Simulation summary

| Compound | Space group | Case | Method | Result |
|---|---|---|---|---|
| ilmenite CdSnO3 | R-3, No. 148 | -1% uniaxial strain parallel to [11-20] | DFT (LDA) | elastic strain energy 0.692 meV atom⁻¹; stress along the uniaxial loading direction (positive for tension) -1.716 GPa |
| Sr2N2S | C2/c, No. 15 | - | PET-OMat-S (machine-learned potential) | Debye temperature ΘD from the average sound velocity 318.9 K |
| In5GaSb6 | C222 | +1% biaxial strain in the (010) plane | DFT-r2SCAN | longest Sb–X distance (X = first-shell neighbor) 2.857 Å; strain perpendicular to the (010) plane -1.010 % |
| In5GaN2As4 | Cm, No. 8 | (010) biaxial strain, ε = -1% | DFT-HSE06 | calculated band-gap energy 0.00 eV |